We ran r2SCAN+rVV10 on one NO molecule in amorphous SiBCN with 8 at.% H (Si28B24N54C8H10 model) (at one cell's bottleneck, in a ring of 2 Si, 5 B, 2 C and 5 N atoms, centred 1.23 Å from the nearest atom of the undisturbed glass, closest contact O to H 1.81 Å, at the transition state) (remark: the glass is a bond-switching model; the search can miss sites where the gas takes an electron or reacts; for the intact gas, which may also react with the glass) and found that its Bader charge of the molecule is -0.17 e, its share of the free molecule's spin that stays on it is 0.94, its bond length in the molecule is 1.183 Å, its largest displacement of an atom of the glass is 0.72 Å and its strain energy of the glass is 0.56 eV.
When Be on Al's site next to Mg on Al's site in wurtzite AlN (P63mc) (charge 0, spin 1, about C1 symmetry, nucleus: Be with 3 N at 1.68 to 1.70 Å, part of the defect, 2.58 Å from the atom with the most spin) is calculated with PBEsol on HSE06 geometries, the isotropic ⁹Be hyperfine coupling a is 1.60 MHz, the axial ⁹Be hyperfine coupling b (A∥ = a + 2b) is -0.31 MHz, the quadrupole coupling eQVzz/h of ⁹Be is 1.89 MHz and the net spin on the atom (in its Voronoi cell) is 0.009 electrons.